{"compound": "Mo(CH2CCH2) adsorbed on Mo(111)", "method": "rev-vdW-DF2", "remark": "this method missed its lab check", "formation energy relative to Mo(s), CH4(g) and H2(g) [eV]": 2.03}
{"compound": "gas-phase dissociative ionization e⁻ + InH2(iPr) → InH(iPr) + H⁺ + 2 e⁻", "method": "r²SCAN-D4//ωB97X-D3(BJ)", "remark": "not checked against measurements", "0 K thermochemical limit for the reaction [eV]": 16.43}
{"compound": "corundum (Al2O3)", "system": "substitutional Fe on the Al site, charge -1, spin 2, about C1 symmetry, nucleus: O with 3 Al at 1.80 to 1.91 Å and 1 Fe at 2.01 Å, 2.01 Å from the atom with the most spin", "method": "hybrid DFT (HSE06)", "principal component of A(¹⁷O) with the smallest absolute value [MHz]": -6.48, "¹⁷O HFC principal value Aii (second largest in magnitude) [MHz]": -8.13, "¹⁷O A-tensor eigenvalue of largest magnitude [MHz]": -13.4, "core correction A1c to the ¹⁷O Fermi-contact hyperfine coupling [MHz]": 1.22}
{"compound": "a-Ta2O5 slab with 4.7 surface OH per nm²", "system": "reaction [C2H3O2]* + MoO2Cl2 → Cl* + [C2H3O2]MoO2Cl* at a full inhibitor layer of acetic acid (bound by AcOH + OH* → C2H3O2* + H2O; 3.9 per nm²), less one molecule per cell,, supercell area of 1.27 nm²", "method": "optB88-vdW//r²SCAN+rVV10", "remark": "not checked against measurements; one patch of a glass that a learned potential made; the slab has a lower form", "transition-state energy referenced to the reactants at infinite separation [eV]": -1.02, "reaction barrier from the adsorbed state [eV]": 0.74}
{"compound": "an isolated pair of neutral Ag and Os atoms", "system": "lowest electronic state found, relative to the separate atoms", "method": "scalar-relativistic PBE0", "remark": "not checked against measurements; lacks spin-orbit coupling, which matters here", "interaction energy ΔE_int at 1.8 Å [eV]": 6.980, "interaction energy ΔE_int at 2 Å [eV]": 1.914, "interaction energy ΔE_int at 2.2 Å [eV]": -0.297, "interaction energy ΔE_int at 2.4 Å [eV]": -1.106}
{"compound": "P42/nmc tetragonal HfO2:(V,N), V on 3.12% of cation sites, N on 1.56% of anion sites", "system": "fully relaxed Hf31VO63N supercell, one special quasi-random structure", "method": "HSE06 on r²SCAN+rVV10 geometries", "remark": "the same calculation in r2SCAN+rVV10 missed its lab check; the tetragonal cell is distorted, and is tetragonal only on average", "energy relative to the polar orthorhombic Pca2_1 phase [meV per formula unit]": 50.8}
{"compound": "gas-phase dissociation GeMeI3 → GeMeI2 + I", "method": "ωB97M-V//ωB97X-D3(BJ)", "remark": "not checked against measurements", "energy required to break the bond at T = 0 K [eV]": 2.52}
{"compound": "low quartz (SiO2)", "system": "F–As complex (F_O–As_Si), charge +1, spin 1/2, about C1 symmetry, nucleus: O with 2 Si at 1.64 Å, 2.59 Å from the atom with the most spin", "method": "DD-PBE0 on HSE06 geometries", "remark": "this charge is never the stable one; the sign means little, as η is near 1", "¹⁷O quadrupole coupling constant [MHz]": -4.83}
{"compound": "Co(CH3N(CH3)CH2CHN(CH3)CH3)Cl2 adsorbed on Si-terminated CoSi2(111)", "method": "r²SCAN+rVV10//rev-vdW-DF2", "remark": "the same calculation in rev-vdW-DF2 missed its lab check; a bond is so stretched that an adsorbate may be little more than its pieces; some starts fell apart, so it may be short-lived", "ΔE_form, energy zero set by solid Co and CH4, NH3, HCl and H2 gases [eV]": 3.34}
{"compound": "the reaction SiClF2* → SiF2* + Cl* on Si-terminated IrSi(011) (axes b < a < c)", "method": "RPBE//rev-vdW-DF2", "remark": "not checked against measurements", "reaction energy relative to isolated adsorbed species, without coadsorbate interactions [eV]": -0.58}
{"compound": "reactant complex of the gas-phase oxygen transfer Ru(dmbd)(CO)2 + N2O → RuO(dmbd)(CO)2 + N2", "system": "singlet; dmbd: 2,3-dimethylbutadiene", "method": "r²SCAN-D4//ωB97X-D3(BJ)", "remark": "not checked against measurements", "enthalpy minus the summed enthalpies of the isolated reactants, all at 298 K [kJ mol⁻¹]": -64.7}
{"compound": "gas-phase dissociation nPrNH2 → NH2CH2CH2 + CH3", "system": "parent molecule: propylamine", "method": "B2GP-PLYP-D3(BJ)//ωB97X-D3(BJ)", "remark": "not checked against measurements", "energy required to break the bond at T = 0 K [eV]": 3.68}
{"compound": "H3O⁺-mediated Si–O bond hydrolysis in Si(OH)2F–OSi(OH)3 (SiO2 cluster model) in aqueous solution", "system": "3 additional explicit water molecules, 1 M etchant, associative pathway, not the lowest path found", "method": "DLPNO-CCSD(T)/CBS//B3LYP-D4 plus ωB97M-V/SMD solvation", "remark": "this method missed its lab check; probably too high, as the hydronium must stay beside the bond", "Gibbs energy of activation at 25 °C taken as the largest increase from the reactants or any preceding minimum [kJ mol⁻¹]": 91.0}
{"compound": "interstitial O in amorphous In-Ga-Zn oxide (In:Ga:Zn = 4:1:1)", "system": "at a site where it rests at charge 0 as a peroxide ion, with O bonded to In at 2.10 Å, In at 2.37 Å, and O bonded to In at 2.23 Å, In at 2.28 Å", "method": "DFT (r2SCAN)", "remark": "a learned potential made the glass; not checked against measurements, and a related check on crystals missed; a single hole may be bound too weakly; one site in one model; a lower form of another sort isn't counted", "correlation energy U including structural relaxation [eV]": -0.67}
{"compound": "c-Si", "system": "C–Ge complex (C_i–Ge_Si), charge -1, spin 1/2, about Cs symmetry, nucleus: Ge with 4 Si at 2.41 to 2.47 Å, part of the defect, 3.97 Å from the atom with the most spin", "method": "hybrid DFT (HSE06)", "Voronoi spin population of the atom [electrons]": 0.003, "p-orbital spin population in the atom's PAW sphere [electrons]": -0.001, "d-orbital spin population in the atom's PAW sphere [electrons]": 0.001}
{"compound": "gaseous TiOBr⁺", "system": "singlet, cation of: bromooxotitanium", "method": "ωB97X-D3(BJ)", "Ti Hirshfeld charge [e]": 1.16, "O Hirshfeld charge [e]": -0.22, "Br Hirshfeld charge [e]": 0.07}
{"compound": "amorphous phase of Hf2Si2O5N2", "system": "reaction Hf-N + NH3 → Hf-NH2 + H-N of one molecule with one Hf-N bond, at one 2.01 Å bond picked for a low transition state and for a low product, with the attacked Hf bonded to 4 O and 2 N, and the leaving N to 2 Si and 1 Hf at angles of 121° and 138° to the bond", "method": "r²SCAN+rVV10", "remark": "not checked against measurements; a learned potential made the glass; other bonds change too; the search is unsure in glasses with a metal", "energy of the pre-reaction complex relative to the gas-phase molecule and the bare glass [eV]": -1.48}
{"compound": "non-crystalline SiBCN with 8 atom % H (represented by Si28B24N54C8H10)", "system": "reaction B-C + H2O → B-OH + H-C of one molecule with one B-C bond, at one 1.61 Å bond picked as typical, with the attacked B bonded to 2 N and 1 C, and the leaving C to 1 B and 3 Si at angles of 102°, 110° and 132° to the bond, with the molecule beside it, before it reacts", "method": "r²SCAN+rVV10", "remark": "the glass is a bond-switching model", "leaving-group distance d(B–C_lg) at the attacked B [Å]": 1.61, "separation between the B under attack and the incoming molecule's O [Å]": 3.26, "interatomic distance between the reacting molecule's O and the migrating H [Å]": 0.97, "distance between the leaving C and the transferred H [Å]": 4.04}
{"compound": "4H-SiC", "system": "substitutional Ta on the Si site, 4H, Si(k) site, q = +1, defect concentration 1×10²⁰ cm⁻³, free-carrier scattering neglected", "method": "HSE06 (partly with r²SCAN force constants) + T-matrix and Boltzmann transport", "remark": "the same calculation in r2SCAN missed its lab check on dopants that give free carriers; from a small supercell, whose images affect the defect strongly", "avg. phonon-defect scattering rate (ΔM only, f = 2 THz) [ns⁻¹]": 3.3, "avg. phonon-defect scattering rate (ΔM only, f = 3 THz) [ns⁻¹]": 38, "avg. phonon-defect scattering rate (ΔM only, f = 4 THz) [ns⁻¹]": 540, "avg. phonon-defect scattering rate (ΔM only, f = 6 THz) [ns⁻¹]": 140, "avg. phonon-defect scattering rate (ΔM only, f = 8 THz) [ns⁻¹]": 63, "avg. phonon-defect scattering rate (ΔM only, f = 12 THz) [ns⁻¹]": 68}
{"compound": "BuNH2 adsorbed on Si0.5Ge0.5(100)-(2×1), with one H on each dimer atom", "system": "coverage 0.82 per nm², intact", "method": "ωB97M-V//r²SCAN+rVV10", "remark": "not checked against measurements; one random arrangement of the alloy", "adsorption energy E_ads (negative = exothermic) [eV]": -0.49}
{"compound": "one Mg atom on free-standing monolayer 1H-TaS2 with one S vacancy in the upper face", "system": "where it lands from above", "method": "rev-vdW-DF2", "remark": "the same calculation in r2SCAN+rVV10 missed its lab check", "z − z_mid, with z_mid the mid-plane of the sheet [Å]": 2.28}
{"compound": "Ga vacancy near the pseudomorphic Al0.5Ga0.5N/GaN(0001) interface", "system": "6.0 Å into the Al0.5Ga0.5N from interface 2, the N-face (000-1) of GaN against Al0.5Ga0.5N, site bonded to 4 N", "method": "hybrid DFT (HSE06)", "remark": "one site in one model; a nearby site is lower; a lower state of another sort isn't counted; this method missed its lab check", "Franck–Condon (vertical) charge transition level, -2 → -3, above the GaN valence band edge [eV]": 2.74, "reorganization energy in the final charge state, q = -2 → -3 [eV]": 0.79, "Franck–Condon (vertical) charge transition level, -3 → -2, above the GaN valence band edge [eV]": 1.34, "reorganization energy in the final charge state, q = -3 → -2 [eV]": 0.61, "ΔQ between the relaxed geometries of charge states -2 and -3 [amu^½ Å]": 1.6}
{"compound": "atomic Cl adlayer on Al/Ni-terminated NiAl(110)", "system": "A = 0.94 nm²", "method": "rev-vdW-DF2", "remark": "lies above a mixture of thinner and denser layers in rev-vdW-DF2", "WF at 7.5 per nm² [eV]": 5.04, "q_Bader per adsorbate (average, 7.5 nm⁻²) [e]": -0.72}
{"compound": "clean (110)-oriented RuAl surface", "system": "F atom (bonded to C) of intact adsorbed CF, θ = 1.00 nm⁻²", "method": "RPBE ΔSCF on r²SCAN+rVV10 geometries", "remark": "its lab check passed, but had no case like this; at best metastable, as a reacted form is lower", "F 1s binding energy (referenced to the Fermi level, calibrated to one measured line) [eV]": 685.98}
{"compound": "nitrogen incorporated in place of oxygen in an amorphous InGaZnO4 network quenched at 3 kelvin per picosecond", "system": "O site, original bond lengths Ga–O 1.88 Å, Zn–O 2.02 and 2.10 Å, In–O 2.29 Å", "method": "DD-PBE0", "remark": "a learned potential made the glass; not checked against measurements, and a related check on crystals missed; a single hole may be bound too weakly; one site in one model", "(1-/0) CTL below the CBM [eV]": 1.25, "(1-/0) CTL above the VBM [eV]": 2.27}
{"compound": "wz-GaN:Mg,Ge with 4.17% Mg and 4.17% Ge as percentages of all cation sites", "system": "fully relaxed Ga44Mg2Ge2N48 supercell, one special quasi-random structure", "method": "DFT-LDA", "remark": "not checked against measurements", "a-axis lattice parameter [Å]": 3.157, "lattice constant c [Å]": 5.144}
{"compound": "Ti(CH2)Cl3 adsorbed on the N/Ti-terminated TiN(100) surface", "method": "rev-vdW-DF2", "d_max(Ti-Cl) within the adsorbate [Å]": 2.48}
{"compound": "aqueous conversion of [TiCl(H2O)5]³⁺ (octahedral, singlet) to [TiCl(H2O)7]³⁺ (square antiprismatic, singlet)", "system": "equation balanced using liquid H2O", "method": "ωB97M-V/SMD//B3LYP-D4 with no outer waters", "remark": "not checked against measurements", "change in standard Gibbs free energy at 25 °C [kJ mol⁻¹]": 29.9}
{"compound": "gaseous TeMeBr⁻", "system": "doublet, anion of: bromo(methyl)tellurium", "method": "ωB97X-D3(BJ)", "Te–C separation [Å]": 2.137, "Te–Br separation [Å]": 3.041, "angle between the Te–Br and Te–C bonds [deg]": 81}
{"compound": "gaseous SnMe3⁺", "system": "cation of: trimethyltin", "method": "ωB97M-V//ωB97X-D3(BJ)", "ground-state spin multiplicity (2S + 1)": 1}
{"compound": "bare (111) face of copper", "system": "reaction [C4H9S]* + HfI4 → I* + [C4H9S]HfI3 at a full inhibitor layer of butanethiol (bound by BuSH → C4H9S* + ½ H2; 6.1 per nm²), supercell area of 1.48 nm²", "method": "optB88-vdW//r²SCAN+rVV10", "remark": "not checked against measurements; a higher saddle may lie on the way; a surface atom is drawn up, over an unknown barrier; an inhibitor lifts off the surface, over an unknown barrier; includes a rearrangement of the surface; the top may be a constrained point on the way into the layer", "transition-state energy referenced to the reactants at infinite separation [eV]": 1.33}
{"compound": "exchange reaction TiBr4(g) + Si2H6(g) → TiHBr3(g) + SiH3SiH2Br(g)", "method": "ωB97M-V//ωB97X-D3(BJ)", "Eckart tunneling correction factor for the highest transition state at 100 °C": 1, "Eckart tunneling correction factor for the highest transition state at 200 °C": 1, "Eckart tunneling correction factor for the highest transition state at 300 °C": 1, "Eckart tunneling correction factor for the highest transition state at 400 °C": 1}